Computed values

Compound  Space group  System  Method  Calculated smallest direct gap [eV]
ordered Ga0.5Al0.5N  P3m1, #156  -2.4% biaxial strain in the (0001) plane, other dimensions held  HSE06@PBE  4.282